La3CuSiSe7 in P63, electron carriers by r²SCAN+SOC -> thermoelectric power (TEP) at 900 K with doping of 1e+21 per cubic centimetre -63 μV K⁻¹
Mg5Te4Se in P3m1, free holes by HSE06+SOC -> thermoelectric power (TEP) at 900 K with doping of 1e+18 per cubic centimetre 600 μV K⁻¹, thermoelectric power (TEP) at 900 K with doping of 1e+19 per cubic centimetre 405 μV K⁻¹, thermoelectric power (TEP) at 900 K with doping of 1e+20 per cubic centimetre 238 μV K⁻¹, thermoelectric power (TEP) at 900 K with doping of 1e+21 per cubic centimetre 118 μV K⁻¹
Bi4GeTe7 in P-3m1, free holes by HSE06+SOC -> thermoelectric power (TEP) at 900 K with doping of 1e+18 per cubic centimetre 14 μV K⁻¹, thermoelectric power (TEP) at 900 K with doping of 1e+19 per cubic centimetre 44 μV K⁻¹
Bi2S3 in R-3m, free holes by HSE06+SOC -> thermoelectric power (TEP) at 900 K with doping of 1e+18 per cubic centimetre 20 μV K⁻¹
ZnO in P3m1, holes by HSE06+SOC -> thermoelectric power (TEP) at 900 K with doping of 1e+21 per cubic centimetre 215 μV K⁻¹
Bi2Te3 in Fmm2, free holes by r²SCAN+SOC (remark: The undoped crystal's own electrons and holes change the coefficient by 10 μV/K or more up to 10¹⁹ per cm³ at 300 K, up to 10²⁰ at 600 K and up to 10²⁰ at 900 K, and the second set's often at heavier doping and lower temperature too. Those values, of which some even have their sign reversed, hang on the gap, and on giving electrons and holes the same relaxation time. r2SCAN usually makes a gap too narrow. HSE06 gives these bands a gap of 0.17 eV) -> thermoelectric power (TEP) at 900 K with doping of 1e+19 per cubic centimetre -14 μV K⁻¹
SrIn2N2 in P63/mmc, electron carriers by r²SCAN+SOC (remark: The undoped crystal's own electrons and holes change the coefficient by 10 μV/K or more up to 10¹⁸ per cm³ at 900 K, and the second set's often at heavier doping and lower temperature too. Those values hang on the gap, and on giving electrons and holes the same relaxation time. r2SCAN usually makes a gap too narrow. HSE06 gives these bands a gap of 1.12 eV) -> thermoelectric power (TEP) at 900 K with doping of 1e+20 per cubic centimetre -70 μV K⁻¹
Ca5Ga2Sb6 in Pbam, free holes by r²SCAN+SOC (remark: The undoped crystal's own electrons and holes change the coefficient by 10 μV/K or more up to 10¹⁹ per cm³ at 300 K, up to 10²⁰ at 600 K and up to 10²⁰ at 900 K, and the second set's often at heavier doping and lower temperature too. Those values, of which some even have their sign reversed, hang on the gap, and on giving electrons and holes the same relaxation time. r2SCAN usually makes a gap too narrow. HSE06 gives these bands a gap of 0.30 eV) -> thermoelectric power (TEP) at 900 K with doping of 1e+19 per cubic centimetre 1 μV K⁻¹
BaBi2O5 in Cmcm, free holes by HSE06+SOC -> thermoelectric power (TEP) at 900 K with doping of 1e+18 per cubic centimetre -7 μV K⁻¹, thermoelectric power (TEP) at 900 K with doping of 1e+19 per cubic centimetre -2 μV K⁻¹
Bi3AsS3 in P21/m, electron carriers by HSE06+SOC -> thermoelectric power (TEP) at 900 K with doping of 1e+18 per cubic centimetre 8 μV K⁻¹
LaPdAs in P63/mmc, electron carriers by HSE06+SOC -> thermoelectric power (TEP) at 900 K with doping of 1e+18 per cubic centimetre 5 μV K⁻¹, thermoelectric power (TEP) at 900 K with doping of 1e+19 per cubic centimetre 4 μV K⁻¹
BiSb3Te6 in Cm, free holes by HSE06+SOC -> thermoelectric power (TEP) at 900 K with doping of 1e+21 per cubic centimetre 78 μV K⁻¹